Task: estimate the r²SCAN molecular dynamics result for the recoil ejection of S from the surface of GaAs(100)-(2×2), ending in As-S pairs (surface-normal outward recoil, S with 2 S-Ga / 1 S-As bonds to the surface, 0.35 Å below the topmost atom, lateral cell 1.28 nm², 0 K) (remark: not checked against measurements).
Answer: outward kinetic energy left to the S once it has escaped (estimated after a recoil of 7.263 eV) 0.38 eV, outward kinetic energy left to the S once it has escaped (estimated after a recoil of 7.677 eV) 1.05 eV and outward kinetic energy left to the S once it has escaped (estimated after a recoil of 8.577 eV) 2.15 eV